B-Ta2O5 [C2/c], Al on Ta's site
functional: DD-RSH-CAM
remark: a further charge may be stable
maximum stable charge state, q_max: 0.00 e
minimum stable charge state: -2 e